Calculated properties

Crystal  Symmetry  Case  Method  Result
SiSe2  Ibam  -  PBE+D3(BJ)  mean electronic relative permittivity 5.577; long-wavelength refractive index (mean over directions) 2.362
Co2PtNi  #47  neutral H_i center, vs. pure elements, 32 atoms/cell  PBEsol  defect formation energy 0.26 eV